First-principles data

According to transition-state theory on r²SCAN+rVV10, the reaction Si-CH3 + NH3 → Si-NH2 + CH4 of one molecule with one Si-CH3 bond in amorphous organosilicate dielectric (SiCOH) averaging 0.67 methyl groups per silicon atom (simulated as Si27C18O45H54) (at one 1.83 Å bond picked for a low transition state, with the attacked Si bonded to 3 O and 1 C, and the leaving C to 3 H and 1 Si at angles of 110°, 110° and 112° to the bond) (remark: not checked against measurements; the glass is a bond-switching model; no tunnelling or back reaction) has a log10 of the prefactor in s⁻¹ (including the zero-point term, 25 °C) of 16.1, a log10 of the rate constant in s⁻¹ (once the molecule is beside the bond, 400 °C) of 3.6, a log10 of the rate per bond in s⁻¹ (in equilibrium with the gas at 1 bar, 400 °C) of -7.6, a log10 of the prefactor in s⁻¹ (including the zero-point term, 400 °C) of 14.6, a log10 of the rate constant in s⁻¹ (once the molecule is beside the bond, 900 °C) of 7.9 and a log10 of the rate per bond in s⁻¹ (in equilibrium with the gas at 1 bar, 900 °C) of -1.8.

At the transition-state theory on r²SCAN+rVV10 level, the reaction Si-O + H2O → Si-OH + H-O of one molecule with one Si-O bond in SiO2 (amorphous, ordinary density, from bond switching) (at one 1.62 Å bond picked for a low transition state, with the attacked Si bonded to 4 O, and the leaving O to 2 Si at an angle of 122° to the bond) (remark: not checked against measurements; the glass is a bond-switching model; the attacked bond doesn't fully break; no tunnelling or back reaction) shows a log10 of the prefactor in s⁻¹ (including the zero-point term, 25 °C) of 14.8, a log10 of the rate constant in s⁻¹ (once the molecule is beside the bond, 400 °C) of 7.0, a log10 of the rate per bond in s⁻¹ (in equilibrium with the gas at 1 bar, 400 °C) of 2.8, a log10 of the prefactor in s⁻¹ (including the zero-point term, 400 °C) of 13.7, a log10 of the rate constant in s⁻¹ (once the molecule is beside the bond, 900 °C) of 9.6 and a log10 of the rate per bond in s⁻¹ (in equilibrium with the gas at 1 bar, 900 °C) of 3.8.

According to transition-state theory on r²SCAN+rVV10, the reaction Si-O + NH3 → Si-NH2 + H-O of one molecule with one Si-O bond in OSG network (SiCOH) of composition Si30C10O55H30 with a third as many CH3 groups as silicon atoms (at one 1.62 Å bond picked as typical, with the attacked Si bonded to 4 O, and the leaving O to 2 Si at an angle of 137° to the bond) (remark: not checked against measurements; the glass is a bond-switching model; no tunnelling or back reaction) has a log10 of the prefactor in s⁻¹ (including the zero-point term, 900 °C) of 11.6.

According to transition-state theory on r²SCAN+rVV10, the reaction Si-H + HF → Si-F + H2 of one molecule with one Si-H bond in amorphous hydrogenated silicon-rich nitride (SiN:H) with 13 atomic percent hydrogen (simulation cell Si52N56H16) (at one 1.49 Å bond picked for a low product, with the attacked Si bonded to 1 H and 3 N, and the leaving H to 1 Si) (remark: not checked against measurements; the glass is a bond-switching model; no tunnelling or back reaction) has a log10 of the prefactor in s⁻¹ (including the zero-point term, 900 °C) of 13.5.

At the transition-state theory on r²SCAN+rVV10 level, the reaction Al-O + NH3 → Al-NH2 + H-O of one molecule with one Al-O bond in non-crystalline Al2O3 (at one 1.88 Å bond picked for a low transition state, with the attacked Al bonded to 5 O, and the leaving O to 3 Al at angles of 94° and 131° to the bond) (remark: not checked against measurements; a learned potential made the glass; other bonds change too; includes the molecule's move from another atom, where it may react more easily; the attacked bond doesn't fully break; no tunnelling or back reaction) shows a log10 of the prefactor in s⁻¹ (including the zero-point term, 25 °C) of 15.2, a log10 of the prefactor in s⁻¹ (including the zero-point term, 400 °C) of 14.1 and a log10 of the prefactor in s⁻¹ (including the zero-point term, 900 °C) of 13.7.

At the transition-state theory on r²SCAN+rVV10 level, the reaction Si-H + HF → Si-F + H2 of one molecule with one Si-H bond in amorphous Si40C44H60 (SiC:H, [H] = 42 at.%) (at one 1.49 Å bond picked for a low transition state, with the attacked Si bonded to H at 1.49, C at 1.86, C at 1.90 and C at 1.92 Å, and the leaving H to 1 Si) (remark: not checked against measurements; the glass is a bond-switching model; no tunnelling or back reaction) shows a log10 of the prefactor in s⁻¹ (including the zero-point term, 900 °C) of 12.3.

According to transition-state theory on r²SCAN+rVV10, the reaction B-O + H2 → B-H + H-O of one molecule with one B-O bond in borophosphosilicate glass with a 3:2:14 molar ratio of boron to phosphorus to silicon (model composition Si28B6P4O75) (at one 1.35 Å bond picked for a low transition state, with the attacked B bonded to 3 O, and the leaving O to 1 B and 1 Si at an angle of 134° to the bond) (remark: not checked against measurements; the glass is a bond-switching model; the highest of 2 saddles; the attacked bond doesn't fully break; no tunnelling or back reaction) has a log10 of the prefactor in s⁻¹ (including the zero-point term, 900 °C) of 12.2.

According to transition-state theory on r²SCAN+rVV10, the reaction Si-C + H2O → Si-OH + H-C of one molecule with one Si-C bond in Si36N22C28H54 model of a-SiCN:H at 39 at% H (at one 1.89 Å bond picked for a low product, with the attacked Si bonded to 1 H, 1 N and 2 C, and the leaving C to 1 H and 3 Si at angles of 90°, 110° and 146° to the bond) (remark: not checked against measurements; the glass is a bond-switching model; no tunnelling or back reaction) has a log10 of the prefactor in s⁻¹ (including the zero-point term, 900 °C) of 10.8.

At the transition-state theory on r²SCAN+rVV10 level, the reaction Si-O + H2 → Si-H + H-O of one molecule with one Si-O bond in amorphous SiO2 with one OH group to six Si (modelled as Si36O75H6) (at one 1.62 Å bond picked as typical, with the attacked Si bonded to 4 O, and the leaving O to 2 Si at an angle of 131° to the bond) (remark: not checked against measurements; the glass is a bond-switching model; no tunnelling or back reaction) shows a log10 of the prefactor in s⁻¹ (including the zero-point term, 25 °C) of 12.7, a log10 of the rate constant in s⁻¹ (once the molecule is beside the bond, 400 °C) of -4.0, a log10 of the rate per bond in s⁻¹ (in equilibrium with the gas at 1 bar, 400 °C) of -13.8, a log10 of the prefactor in s⁻¹ (including the zero-point term, 400 °C) of 12.4, a log10 of the rate constant in s⁻¹ (once the molecule is beside the bond, 900 °C) of 2.8 and a log10 of the rate per bond in s⁻¹ (in equilibrium with the gas at 1 bar, 900 °C) of -5.2.

According to transition-state theory on r²SCAN+rVV10, the reaction Si-N + HCl → Si-Cl + H-N of one molecule with one Si-N bond in SiOCN (amorphous, 11 at% H, model formula Si40O40N18C10H14) (at one 1.74 Å bond picked as typical, with the attacked Si bonded to 3 O and 1 N, and the leaving N to 1 H and 2 Si at angles of 107° and 139° to the bond) (remark: not checked against measurements; the glass is a bond-switching model; the attacked bond doesn't fully break; no tunnelling or back reaction) has a log10 of the prefactor in s⁻¹ (including the zero-point term, 900 °C) of 12.0.